epsilon-Bi2O3 (space group Pccn), +3% biaxial strain in the (100) plane
functional: GGA-PBEsol
energy relative to the unstrained cell: 8.364 meV/atom
mean in-plane stress, positive in tension: 2.445 GPa

3R-MoS2 (space group No. 160), +1.5% uniaxial strain along [11-20]
functional: GFN1-xTB (tight binding)
remark: doubtful: it relaxed to a cell whose proportions differ from the given one's by over 8%
energy relative to the unstrained cell: 1.626 meV/atom
uniaxial stress, positive in tension: 1.929 GPa

LiCuGa2Se4 (space group I-4), -0.75% uniaxial strain along [110]
functional: vdW-DF
energy relative to the unstrained cell: 0.225 meV/atom
uniaxial stress, positive in tension: -0.403 GPa

tausonite (SrTiO3), +1.12% shear strain between [110] and [001]
functional: rigid-ion Morse (force field)
energy relative to the unstrained cell: 0.595 meV/atom
shear stress: 1.410 GPa

rhombohedral Cd4ZnS4Se (space group No. 160), +2.4% biaxial strain in the (0001) plane
functional: PET-OMat-S (machine-learned potential)
energy relative to the unstrained cell: 8.465 meV/atom
mean in-plane stress, positive in tension: 2.169 GPa

orthorhombic Ta3P5 (space group No. 63), +3% biaxial strain in the (010) plane, other dimensions held
functional: PET-MAD-S 1.6 (machine-learned potential)
energy relative to the unstrained cell: 20.52 meV/atom
mean in-plane stress, positive in tension: 5.695 GPa

hexagonal BaSrMg4Ag6 (space group No. 191), +1.5% biaxial strain in the (10-10) plane
functional: GGA-PBEsol
remark: doubtful
energy relative to the unstrained cell: 3.161 meV/atom

roquesite (CuInS2), -3% biaxial strain in the (001) plane
functional: r²SCAN
energy relative to the unstrained cell: 9.229 meV/atom
mean in-plane stress, positive in tension: -2.378 GPa